Simulation summary

When Cr2In4Se7S in Cm is calculated with hybrid DFT (HSE06) (remark: doubtful: it includes the strain energy of another functional's geometry), the energy of formation is -0.65 eV/atom.
We ran AM05 on a cesium-on-potassium substitution in K2P2O5F2 in C2/c (1/8 substitution) and found that its calculated widest gap near the Fermi level is 5.245 eV and its calculated gap between filled and empty levels is 5.245 eV.
We ran r²SCAN+D3(BJ)+SOC on a nanosheet of CdCaI4 in C2/m (1L nanosheet) and found that its ionization energy is 6.59 eV.
When a neutral interstitial carbon atom in SnAg2Mg in P4/mmm (32-site supercell, all Δμ = 0 relative to the elemental phases) is calculated with TM (remark: doubtful: it includes the strain energy of another functional's geometry), the defect formation energy is 3.36 eV.
When a neutral rhodium vacancy in CoRh2LaB in P4/mmm (30-site supercell, all Δμ = 0 relative to the elemental phases) is calculated with DFT (PBEsol), the defect formation energy is 1.01 eV.
We ran HSE12s on a neutral gallium vacancy (site 2 of 2) in Ga3Cu11 in Pm (28-atom supercell) and found that its density of states within about 0.4 eV of the Fermi level is 0.231 states/eV per atom.
We ran DFT (r2SCAN) on a tin-on-chromium substitution in VCr3MgS8 in R3m (1/6 substitution) and found that its lattice constant a is 7.186 Å, its lattice constant c is 17.03 Å, its mean distance from the doped site to its 6 nearest neighbours is 2.546 Å and its change in volume per atom is 3.384 %.
We ran hybrid DFT (HSE06) on FeMnB2 in Amm2 and found that its density of states within about 0.2 eV of the Fermi level is 0.182 states/eV per atom, its spin polarisation near the Fermi level is 0.31 % and its largest spin moment on one atom is 2.983 μB.
We ran hybrid DFT (HSE06) on AgYSr2Se4 in P2/m and found that its bulk modulus is 52 GPa.
When a silver-on-palladium substitution in PdIr2W in P-6m2 (+0.75% (0001) epitaxial strain, dopant fraction 1/9) is calculated with DFT (PBEsol), the lattice constant a is 2.775 Å, the lattice constant c is 8.864 Å, the mean distance from the doped site to its 12 nearest neighbours is 2.803 Å and the change in volume per atom is 0.201 %.
We ran r²SCAN+SOC on a carbon-on-sulfur substitution in Sc4NS in C2/m (1/6 substitution) (remark: doubtful: it includes the strain energy of another functional's geometry) and found that its substitution energy is 2.20 eV.
We ran DFT (PBEsol) on the Ga2InNi2(10-10) surface in P-3m1 (11.0 Å thin film) and found that its work function is 4.76 eV.